Calculated properties

## monoclinic hafnium oxide in #14, Ta interstitial, charge +1, atom: Hf with 7 O at 2.05 to 2.32 Å and 1 Ta at 2.57 Å, 2.6 Å from the defect
r2SCAN ΔSCF results
remark: such values missed their lab check, which had only other elements; the frozen core may make Hf's shifts 10 to 20% too large
initial-state part of the Hf 4f shift (relative to the perfect crystal): -0.66 eV